DFT results

When those unreacted O-H bonds that were held in place (3 per cell) around the step O-ZrCl3* + H2O → O-ZrCl2(OH)* + HCl (earlier: ZrCl4 binds at O-H and loses Cl as HCl) on amorphous InGaZnO$_{4}$ with 6.9 OH/nm² (1.2 nm² surface cell) is calculated with finite-field PBEsol (remark: not checked against measurements; one small patch, and a learned potential made the glass; other bonds also changed, which the equation doesn't show; each bond is taken as a local mode), the total IR intensity of their stretching modes before the reaction step (electric field normal to the surface) is 61 km/mol. When those unreacted O-H bonds that were held in place (6 per cell) around the step O-H* + SiMe3(NMe2) → O-SiMe3* + HNMe2 on hydroxyl-covered α-Al$_{2}$O$_{3}$(1$\bar{1}$02) with terminal OH at 4.1/nm² and bridge-bonded OH at 4.1/nm² (1.2 nm² surface cell) is calculated with finite-field PBEsol (remark: not checked against measurements; the product may have lower forms; each bond is taken as a local mode), the post-reaction IR intensity summed over their stretching modes, with the field perpendicular to the surface is 340 km/mol. We ran finite-field PBEsol on those unreacted O-H bonds that were held in place (3 per cell) around the step O-H* + MoO2Cl2 → O-MoO2Cl* + HCl on amorphous HfO$_{2}$ with 6.7 OH/nm² (1.2 nm² surface cell) (remark: not checked against measurements; one small patch, and a learned potential made the glass; each bond is taken as a local mode) and found that its total IR intensity of their stretching modes before the reaction step (electric field normal to the surface) is 294 km/mol. When those unreacted O-H bonds that were held in place (5 per cell) around the step O-H* + SiH2I2 → O-SiH2I* + HI on α-cristobalite SiO2(101) with 4.9 single silanols per nm² (1.6 nm² cell) is calculated with finite-field PBEsol (remark: not checked against measurements; each bond is taken as a local mode), the total IR intensity of their stretching modes before the reaction step (electric field normal to the surface) is 35 km/mol. When those unreacted Si-H bonds that were held in place (6 per cell) around the step GeCl4(g) → GeCl3* + Cl* (at two bonded surface atoms (bare Si and bare Si)) on otherwise H-terminated Si(110) (1.3 nm² surface cell) is calculated with finite-field PBEsol (remark: not checked against measurements; the product may have lower forms; each bond is taken as a local mode), the post-reaction IR intensity summed over their stretching modes, with the field perpendicular to the surface is 18 km/mol. When those unreacted Ge-H bonds that were held in place (3 per cell) around the step O-H* + Hf(NMe2)4 → O-Hf(NMe2)3* + HNMe2 on Ge(100)-(2×1), with one OH and one H on each dimer, and every OH on the same side of the row (1.3 nm² cell) is calculated with finite-field PBEsol (remark: not checked against measurements; another conformer than in r2SCAN+rVV10; each bond is taken as a local mode), the total IR intensity of their stretching modes before the reaction step (electric field normal to the surface) is 56 km/mol. We ran finite-field PBEsol on those unreacted Ge-H bonds that were held in place (3 per cell) around the step O-H* + Hf(NMe2)4 → O-Hf(NMe2)3* + HNMe2 on Si$_{0.5}$Ge$_{0.5}$(100) surface with OH on the dimer Si and H on the dimer Ge, in a zigzag pattern along each row (1.2 nm² surface cell) (remark: not checked against measurements; one random arrangement of the alloy; each bond is taken as a local mode) and found that its total IR intensity of their stretching modes before the reaction step (electric field normal to the surface) is 83 km/mol.